When S1 Se1 Te2 Zr2 (P3m1, No. 156) (uniaxial strain ε = +1% along [11-20]) is calculated with r²SCAN+D3(BJ) (remark: without LO-TO splitting), the top zone-centre optical mode is 288 cm^-1.